Simulation summary

At the r2SCAN level, CuLa3N3 (P4/mmm) shows a bulk modulus of 121 GPa.